compound; method; minimum bond length from adsorbed-species zirconium to surface aluminum [angstrom]; minimum bond length from adsorbed-species nitrogen to surface aluminum [angstrom]; longest intra-adsorbate Zr-N bond length [angstrom]; longest intra-adsorbate C-N bond length [angstrom]; length of the Zr–C bond in the adsorbed state [angstrom]
Zr(N(CH3)2)2 adsorbed on Al-terminated D023-ZrAl3(110); rev-vdW-DF2; 2.72; 2.03; 2.27; 1.48; 2.78